{"compound": "CdMgO2", "space_group": "P3m1", "method": "r²SCAN", "Hill shear modulus [GPa]": 30.60, "Young's modulus E in the Hill approximation [GPa]": 84.05, "stiffness matrix element C11 [GPa]": 143.8, "stiffness matrix element C12 [GPa]": 83.44, "stiffness matrix element C13 [GPa]": 89.58}